{"formula": "film of Tc(0001) (P63/mmc) on Zr2N2S(0001) (P63/mmc)", "xc": "r²SCAN+rVV10 with HSE06 band edges", "remark": "this method failed a lab check: a barrier's change between two metals on one substrate", "ΦBn [eV]": -0.10, "ΦBp [eV]": 1.53}
{"formula": "Ni3B/O-terminated diamond(111) Schottky junction", "xc": "r²SCAN with HSE06 band edges", "remark": "this method failed its lab check", "ΦBn [eV]": 3.10, "ΦBp [eV]": 2.20}
{"formula": "film of HoHg(110) (Pm-3m) on La2Zr2O7(110) (Fd-3m)", "xc": "r²SCAN+rVV10 with HSE06 band edges", "remark": "this method failed a lab check: a barrier's change between two metals on one substrate; 4f levels left out", "ΦBn [eV]": 1.05, "ΦBp [eV]": 4.50}
{"formula": "film of SiTe2(0001) (P-3m1) on Ga2O3(0001) (R-3c)", "xc": "r²SCAN+rVV10 with HSE06 band edges", "remark": "this method failed a lab check: a barrier's change between two metals on one substrate", "ΦBn [eV]": 2.60, "ΦBp [eV]": 2.03}
{"formula": "4H-SiC channel with an amorphous Ta2O5 dielectric", "xc": "r²SCAN with hybrid band edges", "remark": "a learned potential made the glass; this method failed a lab check: barrier for electrons", "conduction band offset (Ta2O5 relative to 4H-SiC) [eV]": 0.463}
{"formula": "film of CuAl2(110) (I4/mcm) on AlPO4(0001) (P3121)", "xc": "r²SCAN+rVV10 with HSE06 band edges", "remark": "this method failed a lab check: a barrier's change between two metals on one substrate", "ΦBn [eV]": 2.67, "ΦBp [eV]": 5.17}
{"formula": "IrGe/SiGe(001) Schottky junction", "xc": "r²SCAN with HSE06 band edges", "ΦBn [eV]": 0.83, "ΦBp [eV]": 0.20}
{"formula": "film of Zr(10-10) (P63/mmc) on Cu2MgSiSe4(110) (Pmn21)", "xc": "r²SCAN+rVV10 with HSE06 band edges", "remark": "this method failed a lab check: a barrier's change between two metals on one substrate", "ΦBn [eV]": 0.87, "ΦBp [eV]": 1.24}
{"formula": "GaAs channel with an amorphous Sc2O3 dielectric", "xc": "r²SCAN with hybrid band edges", "remark": "a learned potential made the glass; this method failed its lab check", "conduction band offset (Sc2O3 relative to GaAs) [eV]": 1.903, "valence band offset (hole barrier) [eV]": 2.642}
{"formula": "GaN channel with an amorphous Hf0.2Zr0.8O2 dielectric", "xc": "r²SCAN with hybrid band edges", "remark": "a learned potential made the glass; this method failed a lab check: barrier for electrons", "conduction band offset (Hf0.2Zr0.8O2 relative to GaN) [eV]": 1.224}
{"formula": "Nb3In/AlN(000-1) Schottky junction", "xc": "r²SCAN with HSE06 band edges", "remark": "this method failed its lab check", "ΦBn [eV]": 1.89, "ΦBp [eV]": 3.72}
{"formula": "Er5Ga3/4H-SiC(000-1) Schottky junction", "xc": "r²SCAN with HSE06 band edges", "remark": "this method failed its lab check; 4f levels left out", "ΦBn [eV]": 1.92, "ΦBp [eV]": 1.22}